At the PBEsol level, vanadium replacing aluminum in α-alumina in #167 (neutral, 2 unpaired electrons) (remark: sensitive to a small gap between the defect's levels) shows an on-site spring constant k_min of vanadium in the most compliant direction of 23.0 eV/Å², an intermediate principal value of the onsite force-constant tensor Φii of the vanadium atom of 25.1 eV/Å² and an on-site spring constant k_max of vanadium in the direction of greatest stiffness of 25.1 eV/Å².